DFT results

r²SCAN+U+rVV10 predicts that PaTiI6 (P-31m, no. 162) has a mean Bader basin volume (Pa) of 22.2 Å³, a mean Bader basin volume (Ti) of 13.3 Å³ and a mean Bader basin volume (I) of 48.8 Å³. r²SCAN gives BaSr3Ni (Pm-3m, no. 221) a mean Bader basin volume (Ba) of 55.3 Å³, a mean Bader basin volume (Sr) of 34.1 Å³ and a mean Bader basin volume (Ni) of 65.5 Å³. r²SCAN+U gives BaNp2F8 (C2/m) a mean Bader basin volume (Ba) of 23.6 Å³, a mean Bader basin volume (Np) of 18.0 Å³ and a mean Bader basin volume (F) of 14.2 Å³. r²SCAN predicts that Mg2Pd6B (Fm-3m, no. 225) has a mean Bader basin volume (Mg) of 5.7 Å³, a mean Bader basin volume (Pd) of 18.9 Å³ and a mean Bader basin volume (B) of 5.7 Å³. r²SCAN gives Mg5Ag2Ga12 (C2/m, no. 12) a mean Bader basin volume (Mg) of 6.9 Å³, a mean Bader basin volume (Ag) of 20.4 Å³ and a mean Bader basin volume (Ga) of 22.9 Å³. r²SCAN+U predicts that CaSmCuO3Cl (P4/nmm, no. 129) has a mean Bader basin volume (Ca) of 12.4 Å³, a mean Bader basin volume (Sm) of 14.8 Å³, a mean Bader basin volume (Cu) of 10.3 Å³, a mean Bader basin volume (O) of 12.5 Å³ and a mean Bader basin volume (Cl) of 27.3 Å³. r²SCAN+rVV10 predicts that C12H8N4NiO2 (P21/c) has a mean Bader basin volume (Ni) of 9.3 Å³, a mean Bader basin volume (C) of 9.8 Å³, a mean Bader basin volume (O) of 14.5 Å³, a mean Bader basin volume (N) of 12.6 Å³ and a mean Bader basin volume (H) of 6.5 Å³. r²SCAN+U+rVV10 predicts that Mn5(TeO3)4Cl2 (P21/c, no. 14) has a mean Bader basin volume (Mn) of 10.4 Å³, a mean Bader basin volume (Te) of 20.0 Å³, a mean Bader basin volume (Cl) of 29.4 Å³ and a mean Bader basin volume (O) of 13.8 Å³. r²SCAN+U predicts that Li2FeScO4 (Imma, no. 74) has a mean Bader basin volume (Li) of 3.1 Å³, a mean Bader basin volume (Fe) of 7.6 Å³, a mean Bader basin volume (Sc) of 8.0 Å³ and a mean Bader basin volume (O) of 13.9 Å³. r²SCAN+U predicts that Li2Cr2PaO7 (Cm, no. 8) has a mean Bader basin volume (Li) of 3.0 Å³, a mean Bader basin volume (Cr) of 7.2 Å³, a mean Bader basin volume (Pa) of 16.1 Å³ and a mean Bader basin volume (O) of 13.5 Å³. r²SCAN+rVV10 predicts that Ba6Bi2ON (Fm-3m, no. 225) has a mean Bader basin volume (Ba) of 29.1 Å³, a mean Bader basin volume (Bi) of 57.8 Å³, a mean Bader basin volume (O) of 16.6 Å³ and a mean Bader basin volume (N) of 18.9 Å³. r²SCAN+rVV10 gives BaTe2 (Pnma) a mean Bader basin volume (Ba) of 27.7 Å³ and a mean Bader basin volume (Te) of 40.8 Å³. r²SCAN+rVV10 predicts that La2PdS3 (C2/c, no. 15) has a mean Bader basin volume (La) of 21.2 Å³, a mean Bader basin volume (Pd) of 24.4 Å³ and a mean Bader basin volume (S) of 28.0 Å³. r²SCAN gives Y3CuGeSe7 (P63) a mean Bader basin volume (Y) of 15.5 Å³, a mean Bader basin volume (Cu) of 14.5 Å³, a mean Bader basin volume (Ge) of 14.3 Å³ and a mean Bader basin volume (Se) of 29.5 Å³. r²SCAN gives BaIr2Ga2 (Fddd, no. 70) a mean Bader basin volume (Ba) of 25.4 Å³, a mean Bader basin volume (Ir) of 25.1 Å³ and a mean Bader basin volume (Ga) of 16.1 Å³. r²SCAN+rVV10 gives NaSn2Sb2 (R-3m) a mean Bader basin volume (Na) of 10.7 Å³, a mean Bader basin volume (Sn) of 27.6 Å³ and a mean Bader basin volume (Sb) of 42.6 Å³. r²SCAN+U gives CuMg3O4 (Cmmm, no. 65) a mean Bader basin volume (Cu) of 8.8 Å³, a mean Bader basin volume (Mg) of 4.5 Å³ and a mean Bader basin volume (O) of 13.2 Å³. r²SCAN predicts that SrHClF2 (P21/m, no. 11) has a mean Bader basin volume (Sr) of 16.9 Å³, a mean Bader basin volume (H) of 0.9 Å³, a mean Bader basin volume (Cl) of 27.6 Å³ and a mean Bader basin volume (F) of 14.7 Å³. r²SCAN predicts that Nb3Rh2Ir3 (Pmmm, no. 47) has a mean Bader basin volume (Nb) of 12.5 Å³, a mean Bader basin volume (Rh) of 15.8 Å³ and a mean Bader basin volume (Ir) of 17.7 Å³. r²SCAN gives YGaTeO6 (P-31c, no. 163) a mean Bader basin volume (Y) of 12.9 Å³, a mean Bader basin volume (Ga) of 6.9 Å³, a mean Bader basin volume (Te) of 8.3 Å³ and a mean Bader basin volume (O) of 13.7 Å³. r²SCAN+rVV10 gives Sr2YPaP4 (P2/m, no. 10) a mean Bader basin volume (Sr) of 19.1 Å³, a mean Bader basin volume (Y) of 15.4 Å³, a mean Bader basin volume (Pa) of 20.5 Å³ and a mean Bader basin volume (P) of 32.7 Å³. r²SCAN predicts that Fe4Ni5Rh4 (I4/m, no. 87) has a mean Bader basin volume (Fe) of 10.3 Å³, a mean Bader basin volume (Ni) of 11.3 Å³ and a mean Bader basin volume (Rh) of 15.3 Å³. r²SCAN predicts that Ag2AuAl (P4/nmm, no. 129) has a mean Bader basin volume (Ag) of 17.4 Å³, a mean Bader basin volume (Au) of 24.7 Å³ and a mean Bader basin volume (Al) of 7.2 Å³. r²SCAN gives Zr3NiIr2Ga3 (P-62m) a mean Bader basin volume (Zr) of 13.2 Å³, a mean Bader basin volume (Ni) of 15.3 Å³, a mean Bader basin volume (Ir) of 23.5 Å³ and a mean Bader basin volume (Ga) of 15.9 Å³.